Simulation summary

crystal; symmetry; method; remark; result
CaP2; P21/c; r2SCAN+SOC; The undoped crystal's own electrons and holes change the coefficient by 10 μV/K or more up to 10¹⁸ per cm³ at 900 K, and the second set's often at heavier doping and lower temperature too. Those values hang on the gap, and on giving electrons and holes the same relaxation time. r2SCAN usually makes a gap too narrow. HSE06 gives these bands a gap of 1.52 eV; "undoped conductivity σ divided by scattering time τ at 600 K 0.00018 ×10¹⁸ per Ω m s; undoped conductivity σ divided by scattering time τ at 900 K 0.011 ×10¹⁸ per Ω m s"
RbCu₂TaTe₄; No. 40; r2SCAN+SOC; The undoped crystal's own electrons and holes change the coefficient by 10 μV/K or more up to 10¹⁸ per cm³ at 900 K, and the second set's often at heavier doping and lower temperature too. Those values hang on the gap, and on giving electrons and holes the same relaxation time. r2SCAN usually makes a gap too narrow. HSE06 gives these bands a gap of 1.70 eV; "intrinsic a-axis conductivity per unit relaxation time (σ_a/τ) at T = 600 K 5e-05 ×10¹⁸ per Ω m s; relaxation-time-normalized electrical conductivity of the undoped crystal parallel to the b axis at 600 K 1.5e-05 ×10¹⁸ per Ω m s; relaxation-time-normalized electrical conductivity of the undoped crystal parallel to the c axis at 600 K 3.5e-05 ×10¹⁸ per Ω m s"
γ-GaSe; No. 160; HSE06+SOC; -; relaxation-time-normalized electrical conductivity of the undoped crystal parallel to the c axis at 900 K 0.00015 ×10¹⁸ per Ω m s
Bi3SbSe6; P21/m; r2SCAN+SOC; The undoped crystal's own electrons and holes change the coefficient by 10 μV/K or more up to 10¹⁸ per cm³ at 600 K and up to 10¹⁹ at 900 K, and the second set's often at heavier doping and lower temperature too. Those values, of which some even have their sign reversed, hang on the gap, and on giving electrons and holes the same relaxation time. r2SCAN usually makes a gap too narrow. HSE06 gives these bands a gap of 0.86 eV; undoped σ/τ along the least conducting axis at 300 K 3.2e-06 ×10¹⁸ per Ω m s
La₃BiO₃; No. 12; r2SCAN+SOC; The undoped crystal's own electrons and holes change the coefficient by 10 μV/K or more up to 10¹⁸ per cm³ at 600 K and up to 10¹⁹ at 900 K, and the second set's often at heavier doping and lower temperature too. Those values hang on the gap, and on giving electrons and holes the same relaxation time. r2SCAN usually makes a gap too narrow; undoped σ/τ along the least conducting axis at 300 K 2.4e-06 ×10¹⁸ per Ω m s
AlTi₄N₃ MAX phase; -; HSE06+SOC; -; "relaxation-time-normalized electrical conductivity of the undoped crystal parallel to the c axis at 300 K 86 ×10¹⁸ per Ω m s; relaxation-time-normalized electrical conductivity of the undoped crystal parallel to the c axis at 600 K 89 ×10¹⁸ per Ω m s; relaxation-time-normalized electrical conductivity of the undoped crystal parallel to the c axis at 900 K 93 ×10¹⁸ per Ω m s"
BaMg₂Sn₂; No. 129; r2SCAN+SOC; The undoped crystal's own electrons and holes change the coefficient by 10 μV/K or more up to 10²¹ per cm³ at 300 K, up to 10²¹ at 600 K and up to 10²¹ at 900 K, and the second set's often at heavier doping and lower temperature too. Those values, of which some even have their sign reversed, hang on the overlap, and on giving electrons and holes the same relaxation time. r2SCAN can close a real gap. HSE06 gives these bands no gap; "relaxation-time-normalized electrical conductivity of the undoped crystal parallel to the c axis at 300 K 7.0 ×10¹⁸ per Ω m s; relaxation-time-normalized electrical conductivity of the undoped crystal parallel to the c axis at 600 K 7.1 ×10¹⁸ per Ω m s; relaxation-time-normalized electrical conductivity of the undoped crystal parallel to the c axis at 900 K 7.3 ×10¹⁸ per Ω m s"
Ag₃AsSe₄; No. 121; HSE06+SOC; -; "intrinsic a-axis conductivity per unit relaxation time (σ_a/τ) at T = 300 K 2.5e-05 ×10¹⁸ per Ω m s; intrinsic a-axis conductivity per unit relaxation time (σ_a/τ) at T = 600 K 0.017 ×10¹⁸ per Ω m s; intrinsic a-axis conductivity per unit relaxation time (σ_a/τ) at T = 900 K 0.20 ×10¹⁸ per Ω m s; relaxation-time-normalized electrical conductivity of the undoped crystal parallel to the c axis at 300 K 2.6e-05 ×10¹⁸ per Ω m s; relaxation-time-normalized electrical conductivity of the undoped crystal parallel to the c axis at 600 K 0.018 ×10¹⁸ per Ω m s; relaxation-time-normalized electrical conductivity of the undoped crystal parallel to the c axis at 900 K 0.19 ×10¹⁸ per Ω m s"
BaLaCuS3; Pnma; r2SCAN+SOC; The undoped crystal's own electrons and holes change the coefficient by 10 μV/K or more up to 10¹⁸ per cm³ at 900 K, and the second set's often at heavier doping and lower temperature too. Those values hang on the gap, and on giving electrons and holes the same relaxation time. r2SCAN usually makes a gap too narrow; undoped conductivity σ divided by scattering time τ at 600 K 2.8e-05 ×10¹⁸ per Ω m s
beta-GaS; No. 194; r2SCAN+SOC; -; intrinsic a-axis conductivity per unit relaxation time (σ_a/τ) at T = 900 K 6.9e-05 ×10¹⁸ per Ω m s
BaSrMgP₂; No. 36; r2SCAN+SOC; -; "intrinsic a-axis conductivity per unit relaxation time (σ_a/τ) at T = 600 K 2.4e-05 ×10¹⁸ per Ω m s; relaxation-time-normalized electrical conductivity of the undoped crystal parallel to the b axis at 600 K 6.2e-06 ×10¹⁸ per Ω m s; relaxation-time-normalized electrical conductivity of the undoped crystal parallel to the c axis at 600 K 1e-05 ×10¹⁸ per Ω m s"
hexagonal ZnIn₂S₄; No. 164; r2SCAN+SOC; The undoped crystal's own electrons and holes change the coefficient by 10 μV/K or more up to 10¹⁹ per cm³ at 600 K and up to 10²⁰ at 900 K, and the second set's often at heavier doping and lower temperature too. Those values, of which some even have their sign reversed, hang on the gap, and on giving electrons and holes the same relaxation time. r2SCAN usually makes a gap too narrow. HSE06 gives these bands a gap of 1.00 eV; "relaxation-time-normalized electrical conductivity of the undoped crystal parallel to the c axis at 300 K 9.5e-05 ×10¹⁸ per Ω m s; relaxation-time-normalized electrical conductivity of the undoped crystal parallel to the c axis at 600 K 0.022 ×10¹⁸ per Ω m s; relaxation-time-normalized electrical conductivity of the undoped crystal parallel to the c axis at 900 K 0.11 ×10¹⁸ per Ω m s"
P₂S₇; No. 2; r2SCAN+SOC; -; undoped conductivity σ divided by scattering time τ at 900 K 2.4e-05 ×10¹⁸ per Ω m s
PbZrS3; Pnma; HSE06+SOC; -; undoped conductivity σ divided by scattering time τ at 900 K 4.8e-05 ×10¹⁸ per Ω m s
Ru₂Ge₃; No. 60; HSE06; -; "undoped conductivity σ divided by scattering time τ at 600 K 0.0019 ×10¹⁸ per Ω m s; undoped conductivity σ divided by scattering time τ at 900 K 0.055 ×10¹⁸ per Ω m s"
Sb2S3; P-1; r2SCAN+SOC; -; "intrinsic electrical conductivity in the most conductive direction divided by the relaxation time at 900 K 6.2e-05 ×10¹⁸ per Ω m s; intrinsic conductivity per relaxation time σ/τ at 900 K along the second most conductive axis 4.2e-05 ×10¹⁸ per Ω m s; undoped σ/τ along the least conducting axis at 900 K 1.6e-05 ×10¹⁸ per Ω m s"